First-principles data

Compound	Space group	System	experimental value	Theory	Remark	Result
Pb2Hg2SSe3	P3m1, #156	-	-	PET-MAD-S 1.6 (machine-learned potential)	-	average volume per atom 33.4 Å^3/atom
BiSb3P4Se4	P1, #1	at the lattice parameters of BiSb3P4S4	-	MACE-MPA-0+D3(BJ) (machine-learned potential)	-	isotropic shear modulus μ (Hill approximation) 15.29 GPa; modulus of elasticity (Hill average) 39.24 GPa; νH 0.283
Mg3ZnIn2P2N8	P1, #1	-	-	DFT-HSE06	-	average volume per atom 11.8 Å^3/atom
C22H12N2O2S	P-1, #2	under 4 GPa	-	PET-OMat-S+D3(BJ) (machine-learned potential)	without LO-TO splitting	top zone-centre optical mode 3220 cm⁻¹
intermetallic Nb2TiMo	P4/mmm, #123	ε_[001] = +1%, uniaxial	-	DFT-r2SCAN	-	density of states N(E) averaged over approximately EF ± 0.2 eV 1.255 states/eV per atom; average Fermi velocity 3.997 10⁵ m/s; E(ε) − E(0) 0.400 meV atom⁻¹; uniaxial stress σ (positive in tension) 1.610 GPa
In3GaP3Bi	Cm	-	-	PET-OMAD-S (machine-learned potential)	without LO-TO splitting	top zone-centre optical mode 336 cm⁻¹
tungsten vanadium tin sulfide (W2VSnS8)	Imm2, #44	(010) biaxial strain, ε∥ = -2.25%, ε⊥ = 0	-	HSE12s	-	magnetic moment per atom 0.13 μ_B/atom
V2Sn2S7Se	P3m1, #156	-	-	rVV10	-	average volume per atom 21.4 Å^3/atom
intermetallic MoRh	P4/mmm, #123	-	MoRh (phase not stated): band gap 0 eV (a metal, no gap)	DFT (LDA)	-	computed band gap Eg 0.00 eV
yttrium osmium platinum silicide (Y2OsPt3Si4)	P-4m2, #115	-	-	DFT-HSE06	-	enthalpy of formation -1.18 eV/atom
intermetallic Ni2AgSn	Ama2, #40	-	-	DFT-r2SCAN	-	enthalpy of formation 0.08 eV/atom
intermetallic MnPtPdSn	F-43m, #216	under 4 GPa	-	CHGNet 0.3.0 (machine-learned potential)	-	average volume per atom 16.3 Å^3/atom